crystal & system & method & remark & result \\
\hline
OH-terminated amorphous HfO2 (6.7 OH nm⁻²) & reaction O-H* + Hf(OtBu)4 → O-Hf(OtBu)3* + tBuOH (Hf(OtBu)4 = tetrakis(tert-butoxo)hafnium) at a full inhibitor layer of (dimethylamino)trimethylsilane (bound by SiMe3(NMe2) + H* → SiC3H9* + C2H7N; 2.5 per nm²), surface cell area 1.19 nm² & HSE06-D3(BJ)//r2SCAN+rVV10 & not checked against measurements; a surface atom is drawn up, over an unknown barrier; one patch of a glass that a learned potential made & reaction energy (from the separated reactants to the adsorbed products) 0.16 eV; reaction energy (from the separated reactants to the separated products) 0.56 eV \\
H_i in low-density a-InGaZnO4 (ρ = 4.75 g/cm³) & 168-atom supercell, sample 5, E_F at the CBM, referenced to ½H2 & DFT-r2SCAN & a learned potential made the glass; the activation energy is too high, to judge by measurements & lowest formation energy plus long-range migration barrier (charge +1) 0.57 eV \\